Q: What does HSE06 give for Al$_\text{Zn}$–N$_\text{O}$ in InGaZnO$_{4}$ (IGZO) (P2/m, No. 10) (Ga and Zn ordered in rows, charge +1, spin 1/2, on the O site with 2 Ga and 2 Zn at a mean 2.03 Å, about Cs symmetry, nucleus: In with 6 O at 2.15 to 2.23 Å, 3.19 Å from the atom with the most spin)?
A: The ¹¹⁵In nuclear quadrupole coupling constant is 130 MHz, the η$_{EFG}$ is 0.24, the local spin population from Voronoi analysis is -0.002 electrons, the s-orbital spin population in the atom's PAW sphere is -0.001 electrons and the PAW-sphere p spin population of the atom is -0.002 electrons.

Q: What does PBEsol on HSE06 geometries give for a vacancy of In in bixbyite In2O3 (Ia-3) (charge -2, spin 1/2, on the In site with 6 O at a mean 2.19 Å, about C1 symmetry, nucleus: In with 6 O at 2.07 to 2.28 Å, 2.28 Å from the atom with the most spin) (remark: this charge is never the stable one)?
A: The ¹¹⁵In nuclear quadrupole coupling constant is -108 MHz and the local spin population from Voronoi analysis is -0.005 electrons.